InGaZnO₄ quenched into the amorphous state at 270 K ps⁻¹, O atom (bonded to 1 In and 2 Ga; 2.63 Å from the defect) at interstitial H (charge +1; as a hydroxyl; nearest metals Ga at 2.4 Å, Zn at 2.5 Å, Ga at 3.2 Å, Ga at 3.3 Å and In at 3.4 Å) | HSE06 on r2SCAN geometries (remark: such values missed their lab check; a learned potential made the glass) | ¹⁷O quadrupole coupling C_Q (eQV_zz/h) 4.89 MHz
C (space group Fd-3m), Re on C's site, charge +1, spin 1, about Td symmetry, nucleus: C with 4 C at 1.53 to 1.55 Å, 4.38 Å from the atom with the most spin, mean of 12 alike | PBEsol on HSE06 geometries | isotropic ¹³C hyperfine coupling constant 0.54 MHz | dipolar ¹³C hyperfine coupling constant T (A∥ = a_iso + 2T) 0.22 MHz | Voronoi atomic spin population ρ 0.000 electrons
reaction Al(N(CH3)2)2(dmap)* → Al(N(CH3)2)(dmap)* + N(CH3)2* on Al-terminated Ni2Al3(10-11), dmap: 1-dimethylamino-2-propoxide | optB88-vdW//rev-vdW-DF2 (remark: the same calculation in rev-vdW-DF2 missed its lab check; the barrier may be far too high, as the path may not begin at the reactant's lowest pose) | activation energy (Ea) relative to the adsorbed reactant state 1.11 eV | apparent activation energy relative to the gas-phase reactant -2.07 eV
H-covered AlN(0001̄) surface, reaction NH2(g) + H* → NH3(g) (abstraction by a radical) at a surface N atom, H on three top atoms in four, 1.00 nm² cell | transition-state theory on rev-vdW-DF2//r2SCAN+rVV10 (remark: r2SCAN+rVV10 missed its lab check on barriers; the barrier may be largely the molecule's release from another site) | base-10 logarithm of the forward reaction rate (s⁻¹ per vacant site) for the gaseous reactant at 1 Torr and 1100 °C 4.5 | base-10 logarithm of the forward reaction rate (s⁻¹ per vacant site) for the gaseous reactant at 1 Torr and 1350 °C 4.5 | base-10 logarithm of the forward reaction rate (s⁻¹ per vacant site) for the gaseous reactant at 1 Torr and 1600 °C 4.5
adsorbate-free InSb(110), neutral Ge atom on In's site, 1.80 nm² cell | r2SCAN+rVV10 | mean Ge–host bond length with Ge in the top atomic layer 2.67 Å | average bond distance ⟨r⟩ to the surrounding host atoms for Ge in the second atomic plane 2.74 Å | average bond distance ⟨r⟩ to the surrounding host atoms for Ge in the third atomic plane 2.74 Å | mean Ge–host nearest-neighbor distance in the fourth atomic layer 2.75 Å | d_avg of the Ge–host bonds with Ge in atomic layer 6 2.75 Å
water-induced splitting of the Si–N linkage of Si(NH₂)₃-NH₂ (a molecular model of silicon nitride) in aqueous media, 4 further explicit waters, in pure water, associative path | PBE0-D3(BJ)/SMD//B3LYP-D4 (remark: this method missed its lab check; the change with temperature is unreliable; ωB97M-V's Si-N barriers are far below those from measured etch rates) | log10 of the per-bond transition state theory rate in s⁻¹ at 80 °C in pure H2O 1.0 | log10 of the per-bond transition state theory rate in s⁻¹ at 160 °C in pure H2O 1.5
monoclinic HfO₂, pair made of Cu in an interstitial position and Ca substituting for Hf (Cuᵢ–Ca_Hf), charge +2, spin 1/2, about C1 symmetry, nucleus: Hf with 7 O at 2.05 to 2.21 Å, 3.54 Å from the atom with the most spin, mean of 2 alike | hybrid DFT (HSE06) (remark: the isotropic part lacks core polarization) | ¹⁷⁷Hf HFC principal value Aii (lowest in magnitude) -8.79 MHz | principal component of A(¹⁷⁷Hf) with the second-largest magnitude -9.80 MHz | ¹⁷⁷Hf principal hyperfine coupling constant (largest in magnitude) -10.6 MHz
wurtzite AlN(0001) film sandwiched between O-terminated IrO₂(101) electrodes under short-circuit conditions, 8 cation planes thick, rutile IrO2 strained to fit the film, single domain, polarized from bottom to top, with one N vacancy in the outermost layer at the bottom interface, one per 50 Å², neutral cell, planes counted from the interface that the polarization points away from | r2SCAN+rVV10 (remark: not checked against measurements; an electrode reconstructed) | N(EF) in cation plane 1 0.0072 per eV per cation | N(EF) in cation plane 2 0.00042 per eV per cation | N(EF) in cation plane 3 4.5e-05 per eV per cation | N(EF) in cation plane 4 7.7e-06 per eV per cation | N(EF) in cation plane 5 2.1e-05 per eV per cation | N(EF) in cation plane 6 0.00022 per eV per cation
amorphous oxide with a metal composition of In:Ga:Zn = 1:3:6, O atom (neighbours Ga at 1.86 Å (which has 4 O), Zn at 2.02 Å (4 O), Zn at 2.03 Å (4 O), Zn at 2.11 Å (4 O)), defect-free, quenched sample 8, 1 eV broadening, energy scale calibrated to ZnO's measured peak | LAK with a full core hole on r2SCAN geometries (remark: not checked against measurements; a learned potential made the glass) | O K-edge absorption intensity at the top of peak 1 of 3 (as a cross section) 1.43 Mb | O K-edge XAS peak cross-section (peak 2 of 3) 1.17 Mb | oxygen K-edge X-ray absorption cross section at peak 3 of 3 0.48 Mb
(110)-oriented MgF₂ surface, top Mg atom (originally bonded to 5 F) carrying 2 OCH3 (the surface has 2 F fewer), 1.58 nm² cell | r2SCAN+rVV10 (remark: a state may be metastable) | Bader net atomic charge (NAC) of Mg 1.78 e | overall QTAIM (Bader) charge of the ligands -1.72 e | displacement of the Mg atom toward the vacuum 0.02 Å | shortest Mg–surface bond length 1.92 Å | number of surface atoms still bonded to the Mg atom 3
rutile GeO2 (P42/mnm) with W on 4.17% of the Ge sites (1.5×10²¹ cm⁻³), periodic array of neutral dopants, at the undoped r2SCAN lattice, site symmetry mmm, no spin-orbit coupling | HSE06 on r2SCAN geometries (remark: not checked against measurements; another form is close in energy, and other methods may prefer it) | calculated centre of the lowest majority-spin W d defect level in the gap relative to the valence-band edge 1.98 eV | calculated bottom of the lowest majority-spin W d level in the gap (above the valence band edge) 1.98 eV | calculated upper edge of the lowest majority-spin W d gap state, relative to the VBM 1.98 eV | filling of the lowest spin-majority W d state in the bandgap 100 % | share on W of the lowest majority-spin W d level in the gap 78 %
the reaction ScCp2Cl* → Sc(cyclo[CCHCHCHCH])CpCl* + H* on Al/Sc-terminated Al3Sc(111) precovered with 6.9 Cl per nm², 2.03 nm² cell | rev-vdW-DF2 | C-H bond length in the transition state (breaking bond) 1.39 Å | modulus of the imaginary harmonic frequency of the transition structure on a rigid slab 1051 1/cm | Q_ads^TS (Bader, net) -0.80 e | ZPE correction to Ea,fwd -0.19 eV
gas-phase reaction [Li(OtBu)]2 → 2 Li(OtBu) | a collision-limit estimate on CCSD(T)//PBE0-D3(BJ) (remark: not checked against measurements) | upper-limit estimate of log10(k∞ / s⁻¹) at T = 200 °C -8.7 | upper-limit estimate of log10(k∞ / s⁻¹) at T = 300 °C -4.0 | upper-limit estimate of log10(k∞ / s⁻¹) at T = 400 °C -0.7
Ta substituted for Si at the (113) twin boundary in TiSi₂ (C54 structure), 2.79 solute atoms per nm², with a the shortest axis and c the longest | PBEsol + Landauer transport (remark: the same calculation in r2SCAN missed its lab check on pure metals' clean boundaries; may not be converged) | excess specific resistance relative to the clean boundary 0.14 fΩ m² | specific resistance 1.79 fΩ m² | mean electron reflectance 51.8 % | ballistic Landauer conductance per unit area 0.2889 ×10¹⁵ S/m²
cubic ordered Ga₀.₂₅Al₀.₇₅P (space group P4̄3m), As substituting for Ga (As_Ga), an ordered alloy | hybrid DFT (HSE06) | PL band width W(300 K) for hole capture by the 0 state 0.26 eV
α-AlF3(01-12) at its sixfold site, reaction Al* + 3 F* + 2 Sn(acac)2(g) → Al vacancy + AlF(acac)2(g) + 2 SnF(acac)(g) at a top Al atom (originally bonded to 6 F), 1.92 nm² cell | ωB97M-V//r2SCAN+rVV10 (remark: r2SCAN+rVV10 missed its lab check on which materials etch) | ΔE_rxn per atom removed (overall reaction) 4.05 eV
sinoite (Si₂N₂O), Pd hopping between interstitial positions, path: the lowest for long-range travel along one line, charge +1 | DFT-PBEsol (remark: a rival form or path lies close; the supercell may bias an open shell's anisotropy; not checked against measurements) | lowest eigenvalue of the saddle-point elastic dipole tensor relative to the orientation-averaged ground state (positive for lattice expansion) 2.3 eV | intermediate principal value of the saddle-point elastic dipole tensor relative to the orientation-averaged ground state (positive = expansive) 3.3 eV | highest principal value of the activation elastic dipole tensor (saddle point minus orientation-averaged ground state, positive for expansion) 7.8 eV
C substituting for Si close to the interface between SiO₂ and 4H-SiC(11̄00), 0.3 Å into the 4H-SiC from interface 2, at a site bonded to 3 C + 1 O | hybrid DFT (HSE06) (remark: one site in one model; this method missed its lab check) | isotropic C1̄3 hyperfine coupling of the atom with the most spin at charge state +1 92.5 MHz
cubic AuAl₂ (space group Fm3̄m), vacancy-mediated La diffusion, on Al's site, paired with a vacancy of Al, rich limits set by the pure elements or spontaneous vacancies, ignoring other compounds | PBEsol on r2SCAN geometries (remark: the same calculation in r2SCAN missed its lab check; an upper bound; diffusion in real samples may be far faster) | Au-rich activation energy for diffusion via equilibrium vacancies 0.70 eV | Al-rich activation energy for diffusion via equilibrium vacancies 1.38 eV
the gas-phase protolysis Mo((CH3)3CN)2Cl2 + N2H4 → Mo((CH3)3CN)2(NH2NH)Cl + HCl | r2SCAN-D4//ωB97X-D3(BJ) (remark: the same calculation in ωB97M-V missed its lab check on activation energies) | enthalpy of the singlet transition state for step 2 of 2 relative to the separated reactants at 298 K 20.3 kJ/mol
the reaction SiH4* → SiH3* + H* on Si-terminated PtSi(011) (axes b < a < c) precovered with 10.1 F per nm², 1.58 nm² cell | optB88-vdW//rev-vdW-DF2 (remark: the same calculation in rev-vdW-DF2 missed its lab check on clean surfaces' barriers; the surface itself rearranges; the layer rearranges into a lower form than its reference; an adsorbed state may be short-lived; it may split as it lands; the layer has a lower arrangement that the search missed; counts from the reactant's rearranged layer; the top may be too high, as its layer is in a higher form than the reactant's; may include a further rebuilding of the surface; the barrier may be too low, as DFT didn't follow the whole path) | activation energy (Ea) relative to the adsorbed reactant state 1.00 eV
intermediate in the gas-phase exchange of ligands between ReCl₅ and AlH(CH₃)₂ to give ReHCl₄ and Al(CH₃)₂Cl, triplet, with both the old and the new bonds, off the path | ωB97M-V//ωB97X-D3(BJ) (remark: not checked against measurements; strong spin-orbit coupling is left out) | relative enthalpy ΔH at 298 K (isolated reactants taken as zero) -164.8 kJ/mol
monolayer Al₂S₂Se in the α-In₂Se₃ structure with atomic sequence S–Al–S–Al–Se from bottom to top, the polar form is the one with its fourfold metal below, in a form with the polarity reversed, on its own relaxed lattice | r2SCAN+rVV10 (remark: not checked against measurements) | E − E_polar 58.60 meV per 5-atom cell
the gas-phase ligand exchange NbBr5 + SiH(CH3)3 → NbHBr4 + SiBr(CH3)3 | ωB97M-V//ωB97X-D3(BJ) (remark: not checked against measurements) | 298 K activation enthalpy for the singlet channel measured from the separated-reactant asymptote 31.0 kJ/mol
an extra Be atom in amorphous Mo2C, relaxed from the largest voids, mean over sites | RPBE on r2SCAN geometries (remark: the same calculation in r2SCAN missed its lab check; a learned potential made the glass; single hops understate the barrier to diffusion) | smallest single-jump activation barrier 1.32 eV | E_sol(TS) of the lowest-barrier hop, ref. bulk Be 1.15 eV
bixbyite In₂O₃, Pd substituting for In (Pd_In), on the In site with 6 O neighbours at a mean 2.18 Å, net spin 0 μB at charge +1 and 1 μB at charge 0 | DD-r2SCAN (remark: the host also self-traps holes; such barriers missed their lab check, and real ones can be far lower) | classical activation energy for hole capture at charge 0, from the CC diagram 0.41 eV | hole capture barrier from Marcus theory (initial charge state 0) 0.34 eV
c-Si, substitutional K impurity (K_Si), neutral, 1 unpaired electron, K relaxed off the site, 1e20 defects/cm³ | r2SCAN + T-matrix and Boltzmann transport (remark: this method missed its lab check; leaves out scattering by the defect's spin or reorientation; rough, as an atom is too loosely held to be harmonic) | lattice contribution to the thermal conductivity at 200 K 71.7 W/(m·K) | lattice contribution to the thermal conductivity at 400 K 42.7 W/(m·K) | lattice contribution to the thermal conductivity at 600 K 31.9 W/(m·K)
amorphous In-Zn-O with In:Zn = 2:1, O atom (bonded to 3 In and 1 Zn; 3.17 Å from the defect) at an O vacancy holding two H (charge 0; as two H on metals; the missing O was bonded to 4 In; nearest metals In at 2.1 Å, In at 2.3 Å, In at 2.4 Å, In at 2.8 Å and Zn at 3.7 Å) | LAK on r2SCAN geometries (remark: such values missed their lab check; a learned potential made the glass) | ¹⁷O quadrupole coupling C_Q (eQV_zz/h) -1.83 MHz
amorphous Ga-Zn-O with Ga:Zn = 5:1, Ga atom (neighbours O at 1.82, 1.82, 1.88 and 1.88 Å; nearest metal Ga at 3.03 Å; 3.62 Å from the defect) at an O vacancy holding two H (charge +1; as two H on metals; the missing O was bonded to 2 Ga and 1 Zn; nearest metals Ga at 1.8 Å, Ga at 2.2 Å, Zn at 2.3 Å, Ga at 2.9 Å and Ga at 3.2 Å) | LAK on r2SCAN geometries (remark: a learned potential made the glass; the structure isn't a minimum in HSE06; the isotropic part lacks core polarization; this form is never the stable one in HSE06) | A_iso(⁶⁹Ga) -11.0 MHz | smallest-magnitude principal component of the ⁶⁹Ga HFC tensor -10.1 MHz | intermediate-magnitude principal value of the ⁶⁹Ga hyperfine tensor -11.1 MHz | principal ⁶⁹Ga hyperfine coupling constant of largest magnitude -11.8 MHz
non-crystalline La₂O₃, reaction La-O + NH3 → La-NH2 + H-O of one molecule with one La-O bond, at one 2.34 Å bond picked as typical, with the attacked La bonded to 7 O, and the leaving O to 4 La at angles of 96°, 102° and 102° to the bond | r2SCAN on r2SCAN+rVV10 geometries (remark: barely checked against measurements; a learned potential made the glass; other bonds change too; probably about 0.2 eV too low, to judge by coupled cluster on molecules; the search is unsure in glasses with a metal; includes the molecule's move from another atom, where it may react more easily; the attacked bond doesn't fully break; a higher saddle may lie on the way) | activation energy Ea from the lowest-energy pre-reaction state at the bond 1.44 eV
otherwise clean AlAs(110), reaction Cl* + H* → HCl(g) (recombinative desorption) at two bonded surface atoms (Al-Cl and As-H), 1.36 nm² cell | transition-state theory on r2SCAN+rVV10 (remark: this method missed its lab check on barriers; the products lie above the transition state) | log₁₀(k/s⁻¹) for barrier crossing at 400 °C 2.5 | log₁₀(k/s⁻¹) for barrier crossing at 550 °C 4.4 | log₁₀(k/s⁻¹) for barrier crossing at 700 °C 5.8
cubic Ag (space group Fm3̄m), Mg substituting for Ag at the (111) coherent twin boundary | r2SCAN (VASP) | Bader charge of Mg at the site nearest the fault plane 1.5 e | d_min(Mg–Ag) at the site closest to the fault plane 2.901 Å | off-center displacement of Mg at the site closest to the fault plane 0.00 Å | magnesium Bader net charge away from the fault (bulk-like site) 1.5 e | smallest magnesium–silver separation well away from the fault 2.903 Å | off-site shift Δr(Mg) at a site remote from the fault 0.00 Å